Calculated properties

Ga1 Sc2 Zn5 (No. 38)
functional: DFT-r2SCAN
formation energy from the elements: -0.37 eV/atom

Co2 Si2 W1 (No. 139)
functional: RPA@PBEsol
remark: doubtful: it includes the strain energy of another functional's geometry
formation energy from the elements: -0.02 eV/atom

Ce1 Mg1 Ni2 P2 (No. 164)
functional: DFT-r2SCAN
formation energy from the elements: -0.97 eV/atom

Bi2 Li1 Nb1 O6 (No. 14)
functional: r²SCAN+D3(BJ)
formation energy from the elements: -2.04 eV/atom

Au4 Rh4 Zr1 (No. 139)
functional: DFT (LDA)
remark: doubtful: it includes the strain energy of another functional's geometry
formation energy from the elements: -0.18 eV/atom

Ag1 V1 Zr2 (No. 123)
functional: DFT-r2SCAN
formation energy from the elements: 0.03 eV/atom

Cu1 Fe2 Ta3 (No. 123)
functional: MACE-MPA-0 (machine-learned potential)
formation energy from the elements: -0.02 eV/atom

Co7 Ti2 (No. 12)
functional: DFT-PBEsol
remark: doubtful: it relaxed to a cell whose proportions differ from the given one's by over 8%
formation energy from the elements: -0.20 eV/atom

C2 Cd1 Hf3 (No. 194)
functional: BEEF-vdW
formation energy from the elements: -0.75 eV/atom

Ti2MnIr2NiAl2 (P-4m2)
functional: DFT-r2SCAN
formation energy from the elements: -0.84 eV/atom

Ir4Zn3Si (I4/mmm)
functional: PET-MAD-S 1.6 (machine-learned potential)
formation energy from the elements: -0.39 eV/atom

Ba1 Ir1 O6 Pb1 (No. 149)
functional: TM
formation energy from the elements: -1.29 eV/atom

B2 Fe2 Mg1 (No. 139)
functional: DFT-PBEsol
formation energy from the elements: -0.23 eV/atom

Se2 Sn1 Zn1 (No. 186)
functional: DFT-HSE06
remark: doubtful: it includes the strain energy of another functional's geometry
formation energy from the elements: -0.49 eV/atom

Ba1 O3 Sr2 (No. 15)
functional: DFT-r2SCAN
formation energy from the elements: -2.88 eV/atom

Al2 O4 Zn1 (No. 111)
functional: DFT-HSE06
remark: doubtful: it includes the strain energy of another functional's geometry
formation energy from the elements: -2.60 eV/atom
expt.: Al2 O4 Zn1 (cubic, Fd-3m): formation enthalpy = -2071.1 kJ/mol (298 K)

Ba1 Rh2 S6 (No. 162)
functional: DFT-r2SCAN
formation energy from the elements: -0.61 eV/atom

Hf1 Se3 Sr1 (No. 63)
functional: rSCAN
remark: doubtful: it includes the strain energy of another functional's geometry
formation energy from the elements: -1.80 eV/atom

C1 Hf3 Mg1 (No. 221)
functional: PET-MAD-S 1.6 (machine-learned potential)
formation energy from the elements: -0.36 eV/atom

Cl1 F3 K2 Pd1 (No. 38)
functional: PET-MAD-S 1.6 (machine-learned potential)
formation energy from the elements: -2.21 eV/atom

C12H8AgN5O3 (C2)
functional: r²SCAN+D3(BJ)
formation energy from the elements: -0.01 eV/atom

Ag1 Ca4 Pd3 Zn2 (No. 5)
functional: SG4
formation energy from the elements: -0.52 eV/atom

H1 Li2 P1 S4 (No. 1)
functional: GAM
formation energy from the elements: -0.64 eV/atom

Ge2 Se1 Sn2 Te3 (No. 12)
functional: DFT-PBEsol
formation energy from the elements: -0.21 eV/atom

Ag1 Co1 La2 Mg1 (No. 123)
functional: AM05
formation energy from the elements: -0.01 eV/atom

Br1 H1 S1 Ti1 (No. 160)
functional: RPA@r²SCAN
formation energy from the elements: -1.07 eV/atom

Au1 Pd2 Sr4 (No. 160), R3m site ordering, fraction of unlike pairs = 75%
functional: PET-OMat-S (machine-learned potential)
formation energy from the elements: -0.56 eV/atom

Co1 La2 Ni1 Ru2 (No. 12)
functional: DFT-r2SCAN
formation energy from the elements: -0.19 eV/atom

Au4 Cu1 Ga1 (No. 65)
functional: MACE-MPA-0 (machine-learned potential)
formation energy from the elements: -0.09 eV/atom

Al1 Cu2 Ta1 (No. 123)
functional: RPA@r²SCAN
formation energy from the elements: -0.09 eV/atom

Cd1 Li2 O4 Pb1 (No. 74), Imma site ordering, fraction of unlike pairs = 62%
functional: SevenNet-l3i5 (machine-learned potential)
formation energy from the elements: -1.22 eV/atom

cubic perovskite RbPbCl₃
functional: SG4
formation energy from the elements: -1.40 eV/atom